First-principles data

[r2SCAN+rVV10] La2SnS5 (Pbam): net spin moment = 0.00 Bohr magnetons per atom
[r²SCAN] Sr3Ti4O11 (Cmmm): net spin moment = 0.00 Bohr magnetons per atom
[r²SCAN] Hg4Hf5N4 (P-3m1): net spin moment = 0.00 Bohr magnetons per atom
[r²SCAN] ErPt6Ga3 (R-3c) (remark: 4f moments left out): net spin moment = 0.00 Bohr magnetons per atom
[r2SCAN-L] Ni12Ir4Ge10BAs5 (P1): net spin moment = 0.00 Bohr magnetons per atom
[GGA-PBEsol] Zr2N (I41/amd): net spin moment = 0.00 Bohr magnetons per atom
[r²SCAN] Mg2HgAs2 (Ibca): net spin moment = 0.00 Bohr magnetons per atom
[r²SCAN] Li3La4CuO4Te4 (P-42m): net spin moment = 0.00 Bohr magnetons per atom
[r²SCAN] antiperovskite Nd3SnN (Pm-3m) (remark: 4f moments left out): net spin moment = 0.00 Bohr magnetons per atom
[r²SCAN] MgHf2N3 (P-3m1): net spin moment = 0.00 Bohr magnetons per atom
[r2SCAN+rVV10] MgS (P63/mmc): net spin moment = 0.00 Bohr magnetons per atom
[r²SCAN] Mn2Ni3Sn2 (P-4m2): net spin moment = 1.19 Bohr magnetons per atom
[r²SCAN] CsNi6Pd9S2 (P-3) (remark: the magnetic order is undecided): net spin moment = 0.42 Bohr magnetons per atom
[r²SCAN] CaTl2Sb2 (R-3m): net spin moment = 0.00 Bohr magnetons per atom
[LDA] Ta3V2Si3B (P63/mcm): net spin moment = 0.00 Bohr magnetons per atom
[r2SCAN+rVV10] In2Se3 (R-3c): net spin moment = 0.00 Bohr magnetons per atom
[r²SCAN] La2ReC (P4/mbm): net spin moment = 0.00 Bohr magnetons per atom
[HSE06] MoGaAl (Fdd2): net spin moment = 0.00 Bohr magnetons per atom
[r²SCAN] Ti2RuIr2GeSi (I212121): net spin moment = 0.00 Bohr magnetons per atom
[r2SCAN+rVV10] Na3AlTe3 (Cmc21): net spin moment = 0.00 Bohr magnetons per atom
[HSE06] Al7RhO12 (P-1): net spin moment = 0.00 Bohr magnetons per atom
[r²SCAN] Hf8B16H (P3m1): net spin moment = 0.00 Bohr magnetons per atom
[r2SCAN+rVV10] As2O5 (P21/c): net spin moment = 0.00 Bohr magnetons per atom
[r2SCANh] CuInZrS3 (Cmcm): net spin moment = 0.00 Bohr magnetons per atom